Computed values

tetragonal TiNiSi (P4/nmm) was studied in hybrid DFT (HSE06), where its density of states within about 0.2 eV of the Fermi energy equals 0.335 states/eV per atom.